Simulation summary

Q: What does r2SCAN give for La3Ta2N5S2 (I4/mmm)?
A: The zz component of the Ta electric-field-gradient tensor in its principal axis system is 36.7 ×10²¹ V/m², the asymmetry parameter of the electric field gradient at Ta is 0.00, the magnitude of the Ta quadrupole coupling constant is 2816 MHz, the highest pure quadrupole resonance frequency of tantalum is 603 MHz, the zz component of the S electric-field-gradient tensor in its principal axis system is 2.10 ×10²¹ V/m² and the asymmetry parameter of the electric field gradient at S is 0.00.

Task: estimate the r2SCAN result for Fe2Eu2Ge2C (C2/m).
Answer: zz component of the Eu electric-field-gradient tensor in its principal axis system -4.16 ×10²¹ V/m², asymmetry parameter of the electric field gradient at Eu 0.47, magnitude of the Eu quadrupole coupling constant 90.8 MHz, highest pure quadrupole resonance frequency of europium 26.2 MHz, zz component of the Fe electric-field-gradient tensor in its principal axis system -5.43 ×10²¹ V/m² and asymmetry parameter of the electric field gradient at Fe 0.29

Q: What does r2SCAN give for Rh4NiLa2P3 (P-4m2)?
A: The zz component of the La electric-field-gradient tensor in its principal axis system is -0.51 ×10²¹ V/m², the asymmetry parameter of the electric field gradient at La is 0.66, the magnitude of the La quadrupole coupling constant is 2.52 MHz, the highest pure quadrupole resonance frequency of lanthanum is 0.516 MHz, the zz component of the Ni electric-field-gradient tensor in its principal axis system is 1.79 ×10²¹ V/m² and the asymmetry parameter of the electric field gradient at Ni is 0.00.

Q: What does r2SCAN give for HfTiO4 (I41md)?
A: The zz component of the Hf electric-field-gradient tensor in its principal axis system is 21.5 ×10²¹ V/m², the asymmetry parameter of the electric field gradient at Hf is 0.34, the magnitude of the Hf quadrupole coupling constant is 1752 MHz, the highest pure quadrupole resonance frequency of hafnium is 371 MHz, the zz component of the Ti electric-field-gradient tensor in its principal axis system is 3.43 ×10²¹ V/m² and the asymmetry parameter of the electric field gradient at Ti is 0.68.

Task: estimate the r2SCAN result for SrDy2S4 (Pnma).
Answer: zz component of the Sr electric-field-gradient tensor in its principal axis system 0.101 ×10²¹ V/m², asymmetry parameter of the electric field gradient at Sr 0.76, magnitude of the Sr quadrupole coupling constant 0.746 MHz and highest pure quadrupole resonance frequency of strontium 0.118 MHz

Q: What does r2SCAN give for AuGe13Si17P (Pm)?
A: The zz component of the P electric-field-gradient tensor in its principal axis system is -5.29 ×10²¹ V/m² and the asymmetry parameter of the electric field gradient at P is 0.40.

Task: estimate the r2SCAN result for Ga4Zn3NiCa2 (P-4m2).
Answer: zz component of the Ca electric-field-gradient tensor in its principal axis system 0.68 ×10²¹ V/m², asymmetry parameter of the electric field gradient at Ca 0.75, magnitude of the Ca quadrupole coupling constant 0.674 MHz and highest pure quadrupole resonance frequency of calcium 0.136 MHz

Q: What does r2SCAN+rVV10 give for ThLi2K2Te4 (C2/m)?
A: The zz component of the K electric-field-gradient tensor in its principal axis system is -0.38 ×10²¹ V/m², the asymmetry parameter of the electric field gradient at K is 0.45, the magnitude of the K quadrupole coupling constant is 0.558 MHz, the highest pure quadrupole resonance frequency of potassium is 0.288 MHz, the zz component of the Li electric-field-gradient tensor in its principal axis system is 0.025 ×10²¹ V/m² and the asymmetry parameter of the electric field gradient at Li is 0.98.